* orthorhombic tridymite (SiO2) (space group C2221), (110) surface, 13.2 Å film: DFT (PBE) surface formation energy 1.75 J/m² [lab value: SiO2 (amorphous): mean surface energy 0.259 J/m² (296 K, heat of solution)]
* BaZrO3 (space group I4/mcm), (100) surface, 9.0 Å film: rigid-ion Morse (force field) (remark: doubtful) surface formation energy 2.13 J/m²